Computed values

| crystal | symmetry | functional | remark | result |
|---|---|---|---|---|
| Ta5Mo | Cmmm, No. 65 | PET-OMAD-S (machine-learned potential) | - | Hill shear modulus 43.55 GPa; modulus of elasticity (Hill average) 121.3 GPa; Poisson's ratio from the Hill-averaged bulk and shear moduli 0.393; longitudinal sound speed in the polycrystalline material 3.919 km/s; polycrystalline transverse sound velocity 1.645 km/s; Debye temperature ΘD from the average sound velocity 214.5 K |
| Sn2Ge2S3Se | Cm | SevenNet-l3i5 (machine-learned potential) | doubtful: it relaxed to a cell whose proportions differ from the given one's by over 8% | Hill shear modulus 12.93 GPa; modulus of elasticity (Hill average) 34.11 GPa; Poisson's ratio from the Hill-averaged bulk and shear moduli 0.320; longitudinal sound speed in the polycrystalline material 3.227 km/s; polycrystalline transverse sound velocity 1.662 km/s; Debye temperature ΘD from the average sound velocity 190.1 K |
| chalcopyrite BeSiN2 | - | DFT (PBEsol) | - | Hill shear modulus 175.0 GPa; modulus of elasticity (Hill average) 418.9 GPa; C11 366.9 GPa; C12 150.4 GPa; C13 159.9 GPa |
| VPd2Zn | Fmmm | MACE-MPA-0 (machine-learned potential) | - | Hill shear modulus 61.41 GPa; modulus of elasticity (Hill average) 160.6 GPa; Poisson's ratio from the Hill-averaged bulk and shear moduli 0.308; longitudinal sound speed in the polycrystalline material 4.851 km/s; polycrystalline transverse sound velocity 2.556 km/s; Debye temperature ΘD from the average sound velocity 348.6 K |
| K2BiF6 | P-3m1, No. 164 | DFT (PBEsol) | - | Hill shear modulus 10.97 GPa; modulus of elasticity (Hill average) 28.72 GPa; C11 43.87 GPa; C12 19.32 GPa; C13 17.06 GPa; C33 33.11 GPa |
| MgZn5GeO8 | Immm, No. 71 | rigid-ion Morse (force field) | - | Hill shear modulus 92.69 GPa; modulus of elasticity (Hill average) 233.0 GPa; maximum phonon frequency at Γ (simulation cell) 824.9 cm^-1; mixing energy relative to Mg6GeO8 and Zn6GeO8 in the Fm-3m structure 0.727 meV per atom; Poisson's ratio from the Hill-averaged bulk and shear moduli 0.257; longitudinal sound speed in the polycrystalline material 6.734 km/s |
| Li2YRhO4 | P2/m | SevenNet-l3i5 (machine-learned potential) | - | Hill shear modulus 37.69 GPa; modulus of elasticity (Hill average) 99.32 GPa; Poisson's ratio from the Hill-averaged bulk and shear moduli 0.318; longitudinal sound speed in the polycrystalline material 5.251 km/s; polycrystalline transverse sound velocity 2.714 km/s; Debye temperature ΘD from the average sound velocity 407.5 K |
| Ti2Al3Ag3 | Pm, No. 6 | PET-OMat-S (machine-learned potential) | doubtful: the cells may differ in a second way, such as a distortion that only some of them made, so their differences needn't come from the stated change | Hill shear modulus 41.76 GPa; modulus of elasticity (Hill average) 110.3 GPa; maximum phonon frequency at Γ (simulation cell) 320.6 cm^-1 |
| ordered CsK0.5Rb0.5Se0.5S0.5 | I2_12_12_1, No. 24 | HISS | - | Hill shear modulus 5.67 GPa; modulus of elasticity (Hill average) 15.19 GPa; maximum phonon frequency at Γ (simulation cell) 159.2 cm^-1; mixing energy relative to Cs2KRbS2 and Cs2KRbSe2 in the P-4m2 structure 2.288 meV per atom; Poisson's ratio from the Hill-averaged bulk and shear moduli 0.341; longitudinal sound speed in the polycrystalline material 2.699 km/s |
| BeCdSn2Sb4 | I-4, No. 82 | PET-OMAD-S (machine-learned potential) | - | Hill shear modulus 18.93 GPa; modulus of elasticity (Hill average) 49.64 GPa; C11 60.44 GPa; C12 34.95 GPa; C13 35.96 GPa; C33 59.73 GPa |
| BaP | C2/m | PET-OMAD-S (machine-learned potential) | - | Hill shear modulus 18.71 GPa; modulus of elasticity (Hill average) 47.93 GPa; Poisson's ratio from the Hill-averaged bulk and shear moduli 0.281; longitudinal sound speed in the polycrystalline material 3.611 km/s; polycrystalline transverse sound velocity 1.993 km/s; Debye temperature ΘD from the average sound velocity 213.6 K |
| Y3Sc3CuSi2 | P-62m | DFT (PBEsol) | - | Hill shear modulus 34.37 GPa; modulus of elasticity (Hill average) 89.70 GPa; C11 114.5 GPa; C12 58.25 GPa; C13 61.93 GPa; C33 98.44 GPa |
| ordered Zn2BiI0.5Br0.5 | I-4, No. 82 | PET-OMAD-S (machine-learned potential) | - | Hill shear modulus 9.84 GPa; modulus of elasticity (Hill average) 26.53 GPa; C11 36.09 GPa; C12 26.85 GPa; C13 23.70 GPa; C33 41.02 GPa |
| Ti3RuPd4 | P4/mmm, No. 123 | MACE-MPA-0 (machine-learned potential) | - | Hill shear modulus 49.72 GPa; modulus of elasticity (Hill average) 135.0 GPa; C11 191.8 GPa; C12 146.4 GPa; C13 131.4 GPa; C33 224.8 GPa |
| Mg3TiAg4 | P4/mmm, No. 123 | MACE-MPA-0 (machine-learned potential) | - | Hill shear modulus 25.90 GPa; modulus of elasticity (Hill average) 68.31 GPa; C11 113.7 GPa; C12 19.04 GPa; C13 55.93 GPa; C33 76.11 GPa |
| ordered Rb0.5Na0.5BeP | P4mm, No. 99 | DFT (PBEsol) | - | Hill shear modulus 18.22 GPa; modulus of elasticity (Hill average) 44.86 GPa; C11 105.5 GPa; C12 13.08 GPa; C13 11.79 GPa |
| ordered Hf0.5Ti1.5Si | P-3m1, No. 164 | MACE-MPA-0 (machine-learned potential) | - | Hill shear modulus 78.24 GPa; modulus of elasticity (Hill average) 201.0 GPa; C11 281.7 GPa; C12 138.2 GPa; C13 77.71 GPa; C33 258.1 GPa |
| Hf4Al2CF | P-3m1 | PET-MAD-S 1.6 (machine-learned potential) | - | Hill shear modulus 67.61 GPa; modulus of elasticity (Hill average) 169.4 GPa; C11 219.5 GPa; C12 60.38 GPa; C13 81.38 GPa; C33 152.7 GPa |
| ordered InSn0.5Ge0.5Se2 | P2/m, No. 10 | MACE-MPA-0 (machine-learned potential) | - | Hill shear modulus 18.04 GPa; modulus of elasticity (Hill average) 48.05 GPa; Poisson's ratio from the Hill-averaged bulk and shear moduli 0.332; longitudinal sound speed in the polycrystalline material 3.472 km/s; polycrystalline transverse sound velocity 1.742 km/s; Debye temperature ΘD from the average sound velocity 197.0 K |
| CaIr2O6 | P-31m, No. 162 | MACE-MPA-0 (machine-learned potential) | - | Hill shear modulus 31.22 GPa; modulus of elasticity (Hill average) 83.91 GPa; C11 167.1 GPa; C12 97.86 GPa; C13 59.96 GPa; C33 94.39 GPa |
| BaLaSn2O6 | Fm-3m | hybrid DFT (HSE06) | - | Hill shear modulus 71.43 GPa; modulus of elasticity (Hill average) 181.1 GPa; C11 243.1 GPa; C12 73.65 GPa; C44 63.72 GPa; Poisson's ratio from the Hill-averaged bulk and shear moduli 0.268 |
| ordered Ba0.375Sr0.625Si2 | Pm, No. 6 | PET-OMAD-S (machine-learned potential) | - | Hill shear modulus 19.03 GPa; modulus of elasticity (Hill average) 48.19 GPa; maximum phonon frequency at Γ (simulation cell) 485.2 cm^-1; mixing energy relative to BaSi2 and SrSi2 in the Pnma structure 22.65 meV per atom; Poisson's ratio from the Hill-averaged bulk and shear moduli 0.266; longitudinal sound speed in the polycrystalline material 4.147 km/s |
| Ga2AlPSb2 | P3m1, No. 156 | PET-OMat-S (machine-learned potential) | - | Hill shear modulus 32.04 GPa; modulus of elasticity (Hill average) 80.06 GPa; C11 101.8 GPa; C12 33.22 GPa; C13 24.12 GPa; C33 112.6 GPa |
| Cs2CdSnCl6 | Fm-3m, No. 225 | BEEF-vdW | - | Hill shear modulus 11.57 GPa; modulus of elasticity (Hill average) 30.07 GPa; C11 45.36 GPa; C12 14.83 GPa; C44 9.60 GPa |